Task: estimate the DFT-LDA result for Mg$_{2}$ZrSnO$_{6}$ (space group P4/mmm).
Answer: elastic constant C$_{33}$ 350.9 GPa and elastic constant C$_{44}$ 49.24 GPa

Q: What does SevenNet-0 (machine-learned potential) give for ordered Hf$_{0.5}$Zr$_{0.5}$SiO$_{4}$ (space group P$\bar{4}$m2)?
A: The E$_{form}$ is -2.60 eV atom⁻¹.

Task: estimate the DFT (PBEsol) result for wurtzite aluminum antimonide (space group P6$_{3}$mc) (ε$_{biax}$ = -1.5% in the (0001) plane).
Answer: CBM effective mass 0.28 m_0
Experimentally, unstrained AlSb (F-43m) has an electron mass of 0.3 m_e (mean value).

Task: estimate the PET-OMat-S (machine-learned potential) result for In2GaSbAs2 (space group Imm2) (remark: without LO-TO splitting).
Answer: ω$_{max}$(Γ) 231 cm-1

Q: What does optB88-vdW give for Ge$_{2}$SbAsTe$_{5}$ (space group P3m1)?
A: The cell volume per atom is 30.6 Å^3/atom.

Q: What does PET-OMAD-S (machine-learned potential) give for ordered Ta$_{0.75}$Nb$_{0.25}$C (space group Pmmm)?
A: The bulk modulus is 299 GPa.

Task: estimate the PBEsol+D3(BJ) result for In$_{2}$Te$_{2}$S (space group R$\bar{3}$m).
Answer: DOS within ~0.2 eV of E$_{F}$ 0.404 states/eV per atom

Task: estimate the rigid-ion Morse (force field) result for zinc(II) oxide (space group F$\bar{4}$3m).
Answer: G$_{Hill}$ 37.99 GPa, Hill Young's modulus E$_{H}$ 105.2 GPa, elastic constant C$_{11}$ 171.9 GPa, elastic constant C$_{12}$ 141.4 GPa, elastic constant C$_{44}$ 68.87 GPa and ν$_{H}$ 0.384
In experiments on ZnO (P63mc), the Young's modulus is 116 GPa (ceramic, 298 K, 1.8% porosity) and the Poisson's ratio is 0.34. In experiments on ZnO (zincite, P63mc), the shear modulus is 44.2 GPa (polycrystal, 298 K, 99% dense, ultrasonic interferometry).